* amorphous InGaZnO4 of low density (4.75 g/cm³), In atom (bonded to 5 O at 2.09 to 2.13 Å), defect-free, quenched sample 3: r2SCAN (remark: such values missed their lab check, which had only other elements; a learned potential made the glass) indium-115 quadrupolar coupling C_Q 175 MHz, electric field gradient asymmetry parameter 0.31
* dissociative electron ionisation of an isolated AlH2(SH) molecule into AlH2⁺, neutral SH and 2 outgoing electrons: B2GP-PLYP-D3(BJ)//ωB97X-D3(BJ) (remark: not checked against measurements) thermodynamic energy threshold E_thr at 0 K 11.13 eV
* bare monoclinic HfO2(-111), ordered monolayer of the thiol C11H24S (R-SH → RS* + H*, R = undecyl, H* on a surface anion), 2.29 molecules per nm², 1 per cell: BEEF-vdW on rev-vdW-DF2 geometries (remark: this kind of calculation missed its lab check; such changes were mostly too negative) ΔWF upon coating (vacuum-level offset, band bending not included) -0.73 eV
* decomposition of surface-bound MoO2 to surface-bound MoO and O on Mo(321) with 16.2 coadsorbed Si atoms per nm², 1.11 nm² cell: RPBE//rev-vdW-DF2 (remark: the surface itself rearranges; the barrier may be far too high, as the path may not begin at the reactant's lowest pose; the saddle has no imaginary mode on a rigid slab) activation energy from the adsorbed reactant 1.34 eV
* O-site N dopant in amorphous InGaZnO (In/Ga/Zn = 1/2/1), at an O site originally bonded to Ga at 1.88 Å, Ga at 1.93 Å, Ga at 1.98 Å, Fermi level at the conduction band minimum, against ½N2 and ½O2: DD-PBE0 (remark: a learned potential made the glass; not checked against measurements, and a related check on crystals missed; a single hole may be bound too weakly; one site in one model) charged-state formation energy (q = 0) 4.69 eV
* TiN(001)/a-Ta2O5/TiN(001) MIM structure with 5.2 added oxygen atoms per nm², Ta atom (bonded to 6 O at 1.86 to 2.22 Å; 3.5 Å into the amorphous Ta2O5 from the electrode's outer plane) in a stack: PBEsol ΔSCF on r2SCAN geometries (remark: atoms' shifts narrowly missed their lab check; one small model of the interface; the shift's zero is unsure by a few tenths of an eV) Ta 4f CLS vs. mean BE in a-Ta2O5 at 3–5.5 Å from the metal -0.38 eV, initial-state contribution to the Ta 4f core-level shift relative to the mean line in the amorphous Ta2O5 at 3 to 5.5 Å from the metal -0.38 eV, final-state contribution to the Ta 4f core-level shift relative to the mean line in amorphous Ta2O5 3 to 5.5 Å from the metal 0.00 eV
* HfSi2 (space group Cmcm, No. 63), Cl in an interstitial position: RPBE + defect scattering theory (remark: not checked against measurements; a host atom left its site as it relaxed; another form has nearly the same energy) isotropic average of the dilute-limit defect resistivity per at.% 65.6 μΩ cm per at.%
* hydrogen-passivated silicon (001) 2×1 surface with one buried P atom just under the reaction site, reaction SiCl2(g) + H* → SiHCl2* (insertion in a surface bond) at a surface Si atom, 2.36 nm² cell: r2SCAN+rVV10 (remark: its electronic state is in doubt; other bonds change too) zero-point correction to the activation barrier, from the start of the path -0.04 eV, change in the transition-state energy on including ZPE, versus separated reactants -0.01 eV
* formation of MoO2(NH2)Cl* and HCl* from MoO2(NH2)Cl2* and H* on the (001) facet of β-Mo2N terminated by both molybdenum and nitrogen: harmonic transition-state theory on r2SCAN+rVV10//rev-vdW-DF2 (remark: the same calculation in rev-vdW-DF2 missed its lab check on barriers; close to its periodic image, so may depend on the cell's size; only an estimate, as no saddle converged) base-10 logarithm of the per-site forward rate constant in s⁻¹ at 200 °C and unit coverages -4.8, base-10 logarithm of the per-site forward rate constant in s⁻¹ at 300 °C and unit coverages -1.4, base-10 logarithm of the per-site forward rate constant in s⁻¹ at 400 °C and unit coverages 0.9, log₁₀(k_−1/s⁻¹), reverse step, per site with θ = 1 for each reacting adsorbate, T = 300 °C 5.9
* quartz (O2Si) (space group P3_221, No. 154), Zn substituting for Si, net spin 1 μB at charge -1 and 0 μB at charge -2: r2SCAN (remark: from an extrapolated curve; such barriers missed their lab check, and real ones can be far lower) E_b,p (classical, CC diagram, q = -2 before capture) 1.46 eV
* amorphous InGaZnO_x (In/Ga/Zn molar ratio 1/1/2), O atom (bonded to 2 In and 3 Zn; to 2 In and 2 Zn without the defect; 3.08 Å from the defect) at an O vacancy holding one H (charge +1; as H on metal; the missing O was bonded to 1 In and 2 Zn; nearest metals Zn at 1.8 Å, In at 2.0 Å, Zn at 2.8 Å, Zn at 2.9 Å and Zn at 3.0 Å): r2SCAN (remark: such values missed their lab check; a learned potential made the glass) electric quadrupole coupling constant C_Q of the O-17 nucleus 2.20 MHz, electric field gradient asymmetry parameter 0.56
* Ru(C6H6)(chd) adsorbed on Ru(10-15) precovered with 11.8 H per nm², 1.69 nm² cell, chd: 1,3-cyclohexadiene: rev-vdW-DF2 q_ads (Bader) -0.12 e, adsorption-induced work function change -1.32 eV, top harmonic vibrational frequency of the adsorbed species 3096 cm^-1
* AlRu (space group Pm-3m, No. 221), free-standing (111) slab, 1.12 nm thick,, 13 atomic layers, both faces Al-terminated, with 6.5 Cl atoms/nm² adsorbed in an ordered layer on the top face, 300 K, current along [10-1], by projection on atomic spheres: r2SCAN fraction of the ballistic conductance carried by layer 12 from the top (Ru) 16.2 %, fraction of the ballistic conductance carried by layer 13 from the top (Al) 1.7 %
* gas-phase dissociative electron attachment e⁻ + AlMe2Ph → AlMe2⁻ + Ph: PBE0-D3(BJ)//ωB97X-D3(BJ) (remark: not checked against measurements) thermodynamic energy threshold E_thr at 0 K 3.07 eV
* NH2/NH-terminated amorphous Si3N4 (4.3 NH2/nm², 4.3 NH/nm²), reaction N-H* + HfI4 → N-HfI3* + HI, 1.16 nm² cell, gas at 10 Pa: transition-state theory on HSE06-D3(BJ)//r2SCAN+rVV10 (remark: r2SCAN+rVV10 missed its lab check on sticking probabilities; its edge-sharing tetrahedra may be unusually reactive; one patch of a glass that a learned potential made; the slab has a lower form) log10 of the reaction probability per impingement at T = 250 °C 0.0
* gas-phase dissociative electron attachment e⁻ + Nb(NtBu)Br2 → NbBr2 + NtBu⁻: B2GP-PLYP-D3(BJ)//ωB97X-D3(BJ) (remark: not checked against measurements) thermodynamic energy threshold E_thr at 0 K 5.55 eV
* reactant complex of the gas-phase reaction HN(CH3)2 + SiF(OSiH3)3 → HF + Si(OSiH3)3(N(CH3)2), singlet; second reactant: a molecular model of a fluoride; surface modeled: silica: PW6B95-D3(BJ)//ωB97X-D3(BJ) (remark: not checked against measurements) H_rel (298 K, separated reactants as zero) -31.8 kJ mol⁻¹
* H dopant in an interstitial position at the Σ5 [001](310) symmetric tilt grain boundary in NiAl of CsCl type, one solute atom per 0.78 nm²: r2SCAN (remark: not checked against measurements; the host has moments that may be an artifact) Δ(2γ_int) per solute atom in the Rice-Wang model, solute at its most stable site on either fracture surface (negative = embrittling) -0.74 eV, areal change in separation energy caused by the solute, for the most favorable site on either fracture surface -0.15 J/m2, solute segregation energy to the free surface of NiAl, interstitial bulk reference, most favourable site on either fracture surface (negative favours segregation) -1.54 eV
* gas-phase dissociation Ni(CO)2(py) → Ni(CO)(py) + CO, py: pyridine: B2GP-PLYP-D3(BJ)//ωB97X-D3(BJ) (remark: not checked against measurements) BDE at 0 K 1.42 eV
* dissociation step *CHCN → *CH + *CN on the (111) facet of Ni: RPBE//rev-vdW-DF2 (remark: not checked against measurements) reaction energy at infinite separation of the adsorbed species -0.22 eV
* SeZn, Fe substituting for Zn: HSE06 (remark: this method missed its lab check) maximum stable charge state 1 e, lowest stable charge state q 0.00 e
* Cl on O's site in amorphous In-Ga-Zn oxide (In:Ga:Zn = 10:1:1), at an O site originally bonded to Ga at 1.84 Å, In at 2.04 Å, In at 2.14 Å: HSE06 (remark: a learned potential made the glass; not checked against measurements; one site in one model; includes a lasting rearrangement of the glass) reaction energy E_r for occupying the vacant O site from ½Cl2 (charge state going from 0 to +1, electron chemical potential at the CBM, negative if downhill) -1.63 eV, reaction energy E_r for occupying the vacant O site from ½Cl2 (charge state going from +2 to +1, electron chemical potential at the CBM, negative if downhill) -1.51 eV
* amorphous InGaZnO_x (In/Ga/Zn molar ratio 2/1/1), O atom (bonded to 3 In and 1 Ga; 2.47 Å from the defect) at interstitial H (charge -1; as a hydroxyl; nearest metals Zn at 2.4 Å, Zn at 2.5 Å, In at 2.6 Å, In at 2.8 Å and In at 3.0 Å): HSE06 on r2SCAN geometries (remark: such values missed their lab check; a learned potential made the glass; metals trap two of the electrons, and in HSE06 such forms are almost never as stable as charge +1) electric quadrupole coupling constant C_Q of the O-17 nucleus 3.46 MHz
* carbon dangling bond (C on a top-layer Si site, with three C neighbors) near the interface between SiO2 and the polar faces of 4H-SiC (model 4), 1.1 Å into the 4H-SiC from interface 1, the Si face, (0001), of 4H-SiC against SiO2: HSE06 (remark: one site in one model; this method failed its lab check) E_t − E_v (+1/0), 4H-SiC 1.48 eV, E_C − ε(+1/0) of 4H-SiC 1.66 eV, E_t − E_v (+1/0), a-SiO2 4.00 eV, E_CBM(a-SiO2) − ε(+1/0) 3.48 eV
* second intermediate in the aqueous cleavage of the Al-O bond of Al(OH)2(H2O)-OSi(OH)3 (a cluster model of a silicate of Al) by H2PO4⁻, 3 further explicit waters, etchant at 1 mol/L, a path on which the metal first binds the new group; at this point: with the bond whole and a new group other than water on the metal: B3LYP-D4/C-PCM Al–O_LG distance (LG: leaving group) 1.956 Å
* monoclinic As2Te3, Zr substituting for As, on the 4i site with 6 Te neighbours at a mean 2.87 Å, with the pure elements as reservoirs: rev-vdW-DF2 with HSE06 band edges (remark: not checked against measurements) midgap formation energy -2.16 eV, energetically most favorable charge state, Fermi level halfway between VBM and CBM 1 e
* C15 Au2Pb, r2SCAN structure: r2SCAN + SOC product of bulk resistivity and electron mean free path, ρ₀λ, for constant mean free path 47.6 ×10⁻¹⁶ Ω m²
* 4H-CSi (space group P6_3mc, No. 186), As substituting for Si neighboring N in an interstitial position, 4H polytype, charge +1, spin 1/2, on the quasi-cubic site of Si, about C1 symmetry, nucleus: Si with 4 C at 1.80 to 1.88 Å, 1.8 Å from the atom with the most spin: r2SCAN on HSE06 geometries (remark: the isotropic part lacks core polarization) ²⁹Si a_iso 33.4 MHz, ²⁹Si anisotropic hyperfine parameter b (with A∥ = a + 2b) 1.31 MHz
* third TS of OH⁻-induced Si–N bond scission in aqueous Si(NH2)2F-NH2 (a molecular model of silicon nitride), 3 further explicit waters, etchant at 1 mol/L, associative path; at this point: H transfer: ωB97M-V/SMD//B3LYP-D4 Wiberg bond order between the central Si and the leaving N 0.79, IAO charge on the central Si atom 1.80 e, IAO partial charge of the leaving nitrogen atom -1.05 e
* Au3Rb2 (space group Immm, No. 71), r2SCAN structure, axes a < b < c: r2SCAN average Fermi velocity 10.1 ×10⁵ m/s
* unimolecular decomposition of AsO2Cl(g) to AsO2(g) and Cl(g): CCSD(T)//ωB97X-D3(BJ) (remark: not checked against measurements) BDE at 0 K 2.65 eV
* CaLi2 (space group Fd-3m, No. 227), r2SCAN structure: r2SCAN average Fermi velocity 7.23 ×10⁵ m/s